Simulation summary

the reaction cyclo[C(C(C)(CH3))CCC(CH2)CHCH]* + O* → cyclo[C(C(C)(CH3))CCC(CH)CHCH]* + OH* on Ru(0001) | harmonic transition-state theory on r2SCAN+rVV10//rev-vdW-DF2 (remark: the same calculation in rev-vdW-DF2 missed its lab check on barriers) | log10 of the site-normalized forward rate constant in s⁻¹ at unit coverages, 200 °C: -4.8 | log10 of the site-normalized forward rate constant in s⁻¹ at unit coverages, 300 °C: -1.7 | log10 of the site-normalized forward rate constant in s⁻¹ at unit coverages, 400 °C: 0.6 | log10 of the reverse rate constant in s⁻¹ at 300 °C, per site at unit coverages: 7.8
glassy In2O3, O atom (bonded to 4 In at 2.16 to 2.34 Å), defect-free, quenched sample 3 | HSE06 on r2SCAN geometries (remark: such values missed their lab check; a learned potential made the glass) | C_Q(¹⁷O): 2.45 MHz
Ti_Rh substitutional defect 0.8 Å beneath the Si-terminated MnP-type RhSi(011) surface, axes b < a < c | BEEF-vdW on rescaled rev-vdW-DF2 geometries (remark: the same calculation in rev-vdW-DF2 missed its lab check on pure metals) | E_sub (Ti replacing Rh, solid Ti and Rh as references): 1.17 eV | segregation energy E_seg with respect to the same type of site at a depth of 3.3 Å (negative if this site is favoured): 0.33 eV
[Co(NH2OH)(H2O)5]²⁺(aq) + NH2OH(aq) ⇌ [Co(NH2OH)2(H2O)4]²⁺(aq) + H2O, ligand, in any protonation state: hydroxylamine | ωB97M-V/SMD//B3LYP-D4 with no outer waters (remark: this method missed its lab check; the method's mean absolute error on like measurements is 8.1 log units) | log K for binding at 25 °C: 3.2 | standard Gibbs free energy of reaction at 25 °C: -18.5 kJ/mol
HfZrO4 (space group Pc), C on O's site, polar orthorhombic phase, Hf and Zr in alternate (001) planes, charge +1, spin 1/2, on the O site with 2 Hf and 2 Zr at a mean 2.19 Å, about C1 symmetry, nucleus: O with 1 C at 1.43 Å, 2 Zr at 2.14 to 2.17 Å and 2 Hf at 2.72 to 2.75 Å, 1.43 Å from the atom with the most spin | r2SCAN on HSE06 geometries (remark: this charge is never the stable one) | ¹⁷O quadrupole coupling constant: -7.78 MHz | net unpaired spin inside the atomic Voronoi polyhedron: 0.107 electrons
a Ge dangling bond (backed by two Si and one Ge) with added H near the interface of SiO2 on relaxed Si0.75Ge0.25(001), 0.9 Å into the Si0.75Ge0.25 from interface 1 | DFT (r2SCAN) (remark: one site in one model; a lower structure may be missing; the same calculation in HSE06 missed its lab check) | binding energy (positive if bound) relative to interstitial H 8.6 Å into the Si0.75Ge0.25 (Fermi level at the VBM of Si0.75Ge0.25): 2.16 eV | binding energy (positive if bound) relative to interstitial H 8.6 Å into the Si0.75Ge0.25 (Fermi level at mid-gap of Si0.75Ge0.25): 2.39 eV | binding energy (positive if bound) relative to interstitial H 8.6 Å into the Si0.75Ge0.25 (Fermi level at the CBM of Si0.75Ge0.25): 1.73 eV
unsupported (100) thin film of fluorite-structured CeO2 (Fm-3m) with 6 cation layers, with 3 H2O taken up on each face per 29 Å² cell | r2SCAN+rVV10 (remark: not checked against measurements) | surface stress along the 5.43 Å cell edge (tensile positive): -0.83 N/m | transverse surface stress (90° to the 5.43 Å cell axis, tensile > 0): -0.89 N/m | shear surface stress along the 5.43 Å cell edge (absolute value): 0.06 N/m
α-quartz SiO2, As at the Si position paired with an interstitial H atom, net spin 0 μB at charge +2 and 1 μB at charge +1 | hybrid DFT (HSE06) (remark: it has rearranged away from the named sites; one charge is never the lowest (negative U); the pair isn't bound at some charges) | double donor level (2+/1+) above E_v: 2.91 eV | double donor level (2+/1+) below E_c: 4.91 eV
bare molybdenum(110), reaction [C5H7O2]* + Mo(CO)6 → [C5H7O2]Mo(CO)5* + CO at a full inhibitor layer of acetylacetone (enol) (bound by Hacac → C5H7O2* + ½ H2; 3.3 per nm²), 1.54 nm² cell | optB88-vdW//r2SCAN+rVV10 (remark: not checked against measurements; an unconfirmed saddle) | saddle-point energy relative to the isolated reactants: 1.58 eV | E_TS − E_IS, with the adsorbed state as initial state (IS): 2.15 eV
CClBr⁺ + Br + 2e⁻ channel in electron ionization of gaseous CClBr2 | ωB97M-V//ωB97X-D3(BJ) (remark: not checked against measurements) | thermodynamic threshold (T = 0 K): 11.15 eV
intermediate in the aqueous cleavage of the Si-Si bond of Si(OH)2F-SiH3 (a cluster model of silicon) by HF, 3 further explicit waters, etchant at 1 mol/L, associative path; at this point: adduct | ωB97M-V/SMD//B3LYP-D4 | Si-Si Wiberg bond order (bond to the leaving group): 0.89 | intrinsic atomic orbital partial charge on the central silicon atom: 1.59 e | IAO partial charge of the leaving silicon atom: 0.29 e
adsorbate-free Ti(0001), etch step HF(g) → F (on 3 Ti) + H (on 3 Ti) (HF breaking its H-F bond), 1.19 nm² cell | r2SCAN+rVV10 (remark: r2SCAN+rVV10's magnetism here may be an artefact) | ZPE(product) − ZPE(separated reactants): -0.01 eV
polar orthorhombic (Pca21) HfO2, (011) film at +3% biaxial strain, uniform polarization reversal with oxygen crossing the cation planes, through Pbcm | HSE06 on r2SCAN+rVV10 geometries (remark: not checked against measurements) | activation barrier for ferroelectric switching: 199.3 meV per formula unit
decomposition CH3CH* → CH2CH* + H* over Si-terminated IrSi(011), indexed with b < a < c | harmonic transition-state theory on r2SCAN+rVV10//rev-vdW-DF2 (remark: the same calculation in rev-vdW-DF2 missed its lab check on barriers) | log10(k_1/s⁻¹), forward step, T = 200 °C: 2.1 | log10(k_1/s⁻¹), forward step, T = 300 °C: 4.0 | log10(k_1/s⁻¹), forward step, T = 400 °C: 5.4 | log10 of the reverse rate constant in s⁻¹ at 300 °C, per site at unit coverages: 3.1
β-SiC, Bi at the Si position, charge +1 | HSE06 (partly with r2SCAN force constants) + T-matrix (remark: not checked against measurements; the defect's scattering is probably a little low; a weak resonance can come from the cell's size; from a small supercell, whose images affect the defect strongly) | phonon-scattering resonance frequency f_res: 3.5 THz
free pair of neutral niobium and mercury atoms, lowest electronic state found, relative to the separate atoms | scalar-relativistic Hartree-Fock (remark: not checked against measurements) | two-body interaction energy at 0.8 Å separation: 721.0 eV | two-body interaction energy at 0.9 Å separation: 438.0 eV | two-body interaction energy at 1 Å separation: 273.2 eV | two-body interaction energy at 1.1 Å separation: 175.1 eV | two-body interaction energy at 1.2 Å separation: 114.9 eV | two-body interaction energy at 1.3 Å separation: 77.03 eV
InGaZnO4 (amorphous, quench rate = 270 K/ps), Zn atom (bonded to 4 O; 3.94 Å from the defect) at an O vacancy (charge 0; the missing O was bonded to 1 In, 2 Ga and 1 Zn; nearest metals In at 1.2 Å, Ga at 1.7 Å, Ga at 2.3 Å, Zn at 2.6 Å and In at 3.6 Å) | DFT (r2SCAN) (remark: such values missed their lab check; a learned potential made the glass) | electric quadrupole interaction constant C_Q(⁶⁷Zn): -21.2 MHz | electric-field-gradient (EFG) asymmetry η: 0.78
Si(100)-(2×1) with H-Si-Si-H surface dimers (one H per dimer atom), reaction Si-H* + Si2Cl6 → Si-Si(SiCl3)Cl2* + HCl, 1.18 nm² cell, gas at 10 Pa | transition-state theory on ωB97M-V//r2SCAN+rVV10 (remark: r2SCAN+rVV10 missed its lab check on sticking probabilities; with estimated vibrations) | lg(k/s⁻¹) for the reaction starting from the adsorbed state, 250 °C: -6.9
amorphous indium gallium zinc oxide with an atomic ratio of In:Ga:Zn = 1:1:2, O atom (bonded to 1 Ga and 3 Zn at 1.93 to 2.03 Å), defect-free, quenched sample 3 | HSE06 on r2SCAN geometries (remark: such values missed their lab check; a learned potential made the glass; the sign means little, as η is near 1) | C_Q(¹⁷O): -0.98 MHz
tetragonal (P42/nmc) ZrO2, clamped to the polar phase's (111) plane at +2% biaxial strain, in its own lowest orientation | r2SCAN+rVV10 | average Born effective charge of Zr: 5.41 e | average Born effective charge of O: -2.70 e
gaseous W(C6H6)2, 10 Pa in 100 Pa of N2 | unimolecular rate theory on ωB97M(2)//PBE0-D3(BJ) (remark: the same calculation in ωB97M-V missed its lab check on main-group rates; the fastest channel needs a change of spin, so may be far slower; far from the other functionals; a ground state's spin is unsure) | upper bound on the total one-step unimolecular decomposition rate constant, as log10(k/s⁻¹), at 100 °C: -39.4 | upper bound on the total one-step unimolecular decomposition rate constant, as log10(k/s⁻¹), at 200 °C: -27.0 | upper bound on the total one-step unimolecular decomposition rate constant, as log10(k/s⁻¹), at 300 °C: -18.9 | upper bound on the total one-step unimolecular decomposition rate constant, as log10(k/s⁻¹), at 400 °C: -13.1 | temperature giving an upper bound of 0.01 s⁻¹ on the total first-order rate constant for one-step unimolecular decomposition: 750 °C
decomposition of surface-bound CH2CHCO to surface-bound CH2CCO and hydrogen adatom on Rh(111) | harmonic transition-state theory on RPBE//rev-vdW-DF2 | log10(k_1/s⁻¹), forward step, T = 200 °C: 7.5 | log10(k_1/s⁻¹), forward step, T = 300 °C: 8.7 | log10(k_1/s⁻¹), forward step, T = 400 °C: 9.5 | log10 of the reverse rate constant in s⁻¹ at 300 °C, per site at unit coverages: 7.4
hydroxyl-covered α-Al2O3(0001) surface bearing 15.3 bridging OH groups nm⁻², reaction O-H* + Zr(NEtMe)4 → O-Zr(NEtMe)3* + HNEtMe (first ligand exchange), 1.37 nm² cell | r2SCAN+rVV10 (remark: other bonds change too) | length of the newly formed Zr-O bond in the product: 2.03 Å
the reaction CH* → C* + H* on Ru/Si-terminated CsCl-type RuSi(110) | optB88-vdW//rev-vdW-DF2 (remark: not checked against measurements) | Δ_rE for separately adsorbed species: 0.44 eV
(100) germanium with a 2×1 dimer reconstruction and every dimer atom singly H-terminated, etch step (*Ge)2(*GeH)GeF + HF(g) + H2O(g) → (*Ge)(*GeH)GeF2 + *GeH + H2O(g) (HF breaking the Ge-Ge back bond, with H2O as the proton's relay), 1.28 nm² cell | r2SCAN+rVV10 | Ge-F distance at the transition state (a bond that the reaction forms): 1.82 Å | O-H distance at the transition state (a bond that the reaction forms): 1.00 Å | Ge-H distance at the transition state (a bond that the reaction forms): 1.82 Å | scissile F–H bond length in the transition structure: 1.55 Å | scissile O–H bond length in the transition structure: 1.24 Å | TS bond distance of the Ge–Ge bond cleaved in the reaction: 3.21 Å
perovskite SrTiO3:La,Al (1 La_Sr + 1 Al_Ti per 4 f.u.), lowest arrangement found, (111) film at -2% biaxial strain, space group P1, pseudocubic axes a ≤ b ≤ c | r2SCAN+rVV10 (remark: this method missed its lab check; for one orientation of the dopants; the cell is polar, so this may be a frozen ferroelectric's response; r2SCAN+rVV10 missed a lab check of how strain shifts anatase's soft mode; omits the quantum motion that keeps real SrTiO3 non-polar) | soft-mode wavenumber along a: 178 cm^-1 | soft phonon frequency for polarization along b: 121 cm^-1 | soft-mode frequency (E ∥ c): 191 cm^-1 | soft-mode dielectric strength normalised to the sum over all polar phonons (E ∥ a): 0.27 | ratio of the soft-mode dielectric strength to the ionic permittivity along b: 0.14 | soft-mode fraction of the ionic dielectric constant along c: 0.47
gaseous Cu(dmap), name: (1-dimethylamino-2-propoxo)copper | ωB97M-V//ωB97X-D3(BJ) | Cu 3d component of the MO emptied upon vertical ionization: 40 % | O 2p component of the MO emptied upon vertical ionization: 40 % | N 2p component of the MO emptied upon vertical ionization: 7 % | rms radius of the orbital vacated by ionization without geometry relaxation: 1.6 Å
(100) slab in vacuum with 9 cation layers cleaved from bulk rock-salt AlN (space group Fm-3m), bare | one-shot HSE06 on r2SCAN+rVV10 orbitals and geometries (remark: not checked against measurements; the k-mesh can miss a band edge) | electron affinity (EA) based on the bulk conduction band edge, averaged over the top and bottom surfaces: -0.58 eV
reaction Si(NCO)3(g) + e⁻ → Si(NCO)2(g) + NCO⁻(g) | PBE0-D3(BJ)//ωB97X-D3(BJ) (remark: not checked against measurements) | thermodynamic threshold (T = 0 K): -0.01 eV
amorphous indium gallium zinc oxide with an atomic ratio of In:Ga:Zn = 10:1:1, In atom (neighbours O at 2.11, 2.21, 2.22, 2.34 and 2.46 Å; H at 1.84 Å; nearest metal In at 3.36 Å; 1.84 Å from the defect) at an O vacancy holding two H (charge 0; as two H on metals; the missing O was bonded to 3 In; nearest metals In at 1.7 Å, In at 2.3 Å, In at 2.3 Å, In at 3.1 Å and In at 3.6 Å) | r2SCAN ΔSCF (remark: not checked against measurements; a learned potential made the glass) | E_B(In 3d) − ⟨E_B(In 3d, defect-free film)⟩: 0.30 eV
Si2H6/Si0.5Ge0.5(100) adsorption system, clean p(2×2) substrate with buckled dimers, coverage 0.82 per nm², reacted: split into SiH3 (on Si) and SiH3 (on Ge), 1 Si-Si bond opened | RPBE-D3//r2SCAN+rVV10 (remark: the same calculation in r2SCAN+rVV10 missed its lab check; one random arrangement of the alloy; other products may be lower) | reactive chemisorption energy, gas-phase reference (negative = exothermic): -1.77 eV
CHNH2 adsorbed on Si-terminated PtSi(011) (axes b < a < c) | RPBE//rev-vdW-DF2 (remark: the same calculation in rev-vdW-DF2 missed its lab check) | formation energy (gas-phase references: CH4, NH3, H2): 1.57 eV